{"formula": "4H-silicon carbide", "case": "hydrogen–vacancy complex (Hᵢ–V_C), 4H polytype, charge +3, C1 but nearly Cs symmetry, atom: the defect's H, with 2 Si as neighbours", "xc": "r²SCAN", "Si–H–Si bond angle [°]": 121}